First-principles data

AlY2 [No. 62], (010) slab, 7.6-Å-thick slab
functional: PET-OMat-S (machine-learned potential)
γ_surf: 1.00 J m⁻²